* wet-etch step in which aqueous H2O2 breaks the Ge-O bond of the GeO2 cluster model GeF3-OGe(OH)3 while keeping its own O-O bond, explicit solvation by 3 further H2O, 1 mol dm⁻³ etchant, by an associative mechanism: LC-ωPBE-D3(BJ)/SMD//B3LYP-D4 (remark: this method missed its lab check; the change with temperature is unreliable) log10(k_Eyring/s⁻¹) per bond at 80 °C with 1 mol/L etchant 6.7
* aqueous cleavage of the Si-O bond of Si(CH3)(OH)2-OSiH3 (a cluster model of a low-k organosilicate) by NH2OH (by its O), explicit solvation by 3 further H2O, 1 mol dm⁻³ etchant, by an associative mechanism: PBE0-D3(BJ)/SMD//B3LYP-D4 (remark: this method missed its lab check; the change with temperature is unreliable) log10(k_Eyring/s⁻¹) per bond at 80 °C with 1 mol/L etchant -2.9
* the aqueous cleavage of the Si-C bond of Si(OH)3-CH2SiH3 (a cluster model of SiC or SiCO) by OH⁻, no further explicit waters, etchant at 1 mol/L, associative path: r2SCAN-D4/SMD//B3LYP-D4 (remark: this method missed its lab check; the change with temperature is unreliable; with so few waters the separated reactants lie too high, so the etchant seems too reactive) log10(k_Eyring/s⁻¹) per bond at 80 °C with 1 mol/L etchant 0.7
* wet-etch step in which aqueous H2O2 breaks the Ga-O bond of the Ga2O3 cluster model Ga(OH)2(H2O)-OGa(OH)2(H2O) while keeping its own O-O bond, explicit solvation by 3 further H2O, 1 mol dm⁻³ etchant, mechanism in which the metal first coordinates the new ligand: PBE0-D3(BJ)/SMD//B3LYP-D4 (remark: this method missed its lab check; the change with temperature is unreliable; the metal has fewer neighbors than in many solids, so may react far more easily than its film; the metal may hold too few waters; ωB97M-V's barriers on metals are below measured ones; forms with a further bridge, which can be much lower, were left out) log10(k_Eyring/s⁻¹) per bond at 80 °C with 1 mol/L etchant 6.3
* neutral Si–Ge bond hydrolysis in SiH(SiH3)2–GeH3 (SiGe cluster model) in water, in neat water with 3 additional explicit waters, direct route without adduct formation: PBE0-D3(BJ)/SMD//B3LYP-D4 (remark: this method missed its lab check; the change with temperature is unreliable; ωB97M-V's barriers for Ge and SiGe are far above those from measured etch rates) log₁₀(k_TST/s⁻¹) per bond (pure H₂O, 80 °C) -8.3, log₁₀(k_TST/s⁻¹) per bond (pure H₂O, 160 °C) -5.8
* aqueous Si–Ge oxidation reaction between H2O2 and the Si(GeH3)(OH)2–GeH3 molecular cluster model of SiGe, reactants plus 3 explicit H2O, etchant conc. 1 M, multistep oxidative route: ωB97M-V/C-PCM//B3LYP-D4 (remark: this method missed its lab check; the change with temperature is unreliable; ωB97M-V's barriers for Ge and SiGe are far above those from measured etch rates) log10(k_Eyring/s⁻¹) per bond at 80 °C with 1 mol/L etchant -3.7
* aqueous-phase V–O bond scission by HF + H3O⁺ in the V2O5 model cluster VO(OH)2-OVO(OH)2, explicit solvation by 3 extra waters, 1 molar etchant in preassociated form, bond from metal to entering group formed first: PBE0-D3(BJ)/SMD//B3LYP-D4 (remark: this method missed its lab check; the change with temperature is unreliable; the metal has fewer neighbors than in many solids, so may react far more easily than its film; the metal may hold too few waters; ωB97M-V's barriers on metals are below measured ones; forms with a further bridge, which can be much lower, were left out) per-bond log10 TST rate (rate in s⁻¹) for 1 M preassociated etchant at T = 80 °C 3.8
* HF2⁻ attack on a Si(NH2)3-N(CH3)SiH3 cluster representing SiCN with Si–N bond rupture in aqueous medium, explicit solvation by 3 further H2O, 1 mol dm⁻³ etchant, by an associative mechanism: LC-ωPBE-D3(BJ)/SMD//B3LYP-D4 (remark: this method missed its lab check; the change with temperature is unreliable; probably overstates the barrier, as another protonated group would leave first; ωB97M-V's Si-N barriers are far below those from measured etch rates) log10(k_Eyring/s⁻¹) per bond at 80 °C with 1 mol/L etchant 4.0
* aqueous cleavage of the Si-O bond of Si(OH)3-OH by H2O2 (keeping its O-O bond), explicit solvation by 3 further H2O, 1 mol dm⁻³ etchant, by an associative mechanism: ωB97M-V/C-PCM//B3LYP-D4 (remark: this method missed its lab check; the change with temperature is unreliable) log10(k_Eyring/s⁻¹) per bond at 80 °C with 1 mol/L etchant -0.4
* the aqueous cleavage of the Si-N bond of Si(NH2)3-NHSiH3 (a cluster model of silicon nitride) by OH⁻ with N(CH3)4⁺, 3 further explicit waters, etchant at 1 mol/L, its parts already together, associative path: r2SCAN-D4/SMD//B3LYP-D4 (remark: this method missed its lab check; the change with temperature is unreliable; ωB97M-V's Si-N barriers are far below those from measured etch rates) per-bond log10 TST rate (rate in s⁻¹) for 1 M preassociated etchant at T = 80 °C 1.0
* aqueous-phase Si–O bond scission by HF + H3O⁺ in the SiO2 model cluster Si(OSiH3)2(OH)-OSiH3, 3 extra explicit H2O, [preassociated etchant] = 1 M, associative mechanism: ωB97M-V/C-PCM//B3LYP-D4 (remark: this method missed its lab check; the change with temperature is unreliable) per-bond log10 TST rate (rate in s⁻¹) for 1 M preassociated etchant at T = 80 °C -0.8
* aqueous-phase scission of the germanium–oxygen bond in GeCl2(OH)-OGeH3 (a molecular model for GeO2) by the F⁻ ion, explicit solvation by 3 further H2O, 1 mol dm⁻³ etchant, by an associative mechanism: LC-ωPBE-D3(BJ)/SMD//B3LYP-D4 (remark: this method missed its lab check; the change with temperature is unreliable) log10(k_Eyring/s⁻¹) per bond at 80 °C with 1 mol/L etchant 4.4